First-principles data

rev-vdW-DF2//r²SCAN+rVV10 predicts that the reaction C3H9OSi* + H* → C3H10OSi at a full inhibitor layer of (dimethylamino)trimethylsilane (bound by SiMe3(NMe2) + H* → SiC3H9* + C2H7N; 3.4 per nm²) on OH-terminated amorphous InGaZnO4 (6.9 OH nm⁻²) (surface cell area 1.16 nm²) (remark: r2SCAN+rVV10 missed its lab check on layers' densities and losses; one patch of a glass that a learned potential made; the saddle may be that of another motion; the slab has a lower form) has an activation barrier of 1.31 eV.
HSE06-D3(BJ)//r²SCAN+rVV10 gives the etch step (*N)2SiF2 + H(g) → (*N)SiF2• + *NH (H• breaking the Si-N back bond, from the N side; once the site has reacted with 1 HF; the site also has a dative bond to *NH2) on β-Si3N4(0001) with 6.0 × 10^14 cm⁻² NH2 and 6.0 × 10^14 cm⁻² NH (1.50 nm² supercell) (remark: this method missed its lab check on barriers; semilocal DFT tends to lower or remove radicals' barriers) an activation barrier (from the adsorbed state) of 0.54 eV, a transition-state energy (relative to the separated reactants) of 0.60 eV and an overall barrier (largest rise from any state to a later one) of 0.60 eV.
ωB97M-V//r²SCAN+rVV10 predicts that the reaction C4H10O3P* + H* → C4H10 + HO3P* at a full inhibitor layer of butylphosphonic acid (bound by BuPO3H2 + OH* → PC4H10O3* + H2O; 3.3 per nm²) on OH-terminated amorphous HfO2 (6.7 OH nm⁻²) (surface cell area 1.19 nm²) (remark: r2SCAN+rVV10 missed its lab check on layers' densities and losses; one patch of a glass that a learned potential made; other bonds change too) has an activation barrier of 3.95 eV, a reaction energy (to the adsorbed products) of 2.64 eV, a reaction energy (to the separated products) of 3.24 eV and a desorption energy of the gaseous product of 0.60 eV.
optB88-vdW//r²SCAN+rVV10 predicts that the reaction O-H* + Ta(NMe2)5 → O-Ta(NMe2)4* + HNMe2 (Ta(NMe2)5 = pentakis(dimethylamido)tantalum) on OH-terminated amorphous SiO2 (4.1 OH nm⁻²) (surface cell area 1.45 nm²) (remark: r2SCAN+rVV10 missed its lab check on barriers; a lower path may exist; one patch of a glass that a learned potential made; the slab has a lower form) has an activation barrier (from the adsorbed state) of 0.03 eV and a transition-state energy (relative to the separated reactants) of -1.46 eV.